First-principles data

With PBEsol on r2SCAN+rVV10 geometries, we obtain for a free-standing (001) film of 6 cation layers cut from monoclinic (P21/c) Hf0.5Zr0.5O2 (Hf and Zr in alternate planes, 2×1 cell, bare, doped with 2 Dy for Hf and 1 O vacancy per 53 Å² cell, dopants in the outermost cation layer at the face with the lower vacuum level before doping) (remark: not checked against measurements) a solution energy per Dy, taking up bixbyite Dy2O3 and giving off monoclinic HfO2 of -0.234 eV per Dy and a vacuum-level shift on doping at the face where the level was initially higher minus that at the face where it was initially lower of 0.64 eV.
Calculations on a freestanding ZrO2 membrane with (101) faces and 6 cation layers, derived from the tetragonal P42/nmc polymorph (indexed on a 3.6 × 3.6 × 5.2 Å cell, bare, doped with 2 Dy for Zr and 1 O vacancy per 45 Å² cell, dopants in the middle layers) with r2SCAN+rVV10 (remark: not checked against measurements; the doped film is only metastable) yield a solution energy per Dy, taking up bixbyite Dy2O3 and giving off monoclinic ZrO2 of -0.127 eV per Dy and a magnitude of the doping-induced change in the vacuum-level step of 0.04 eV.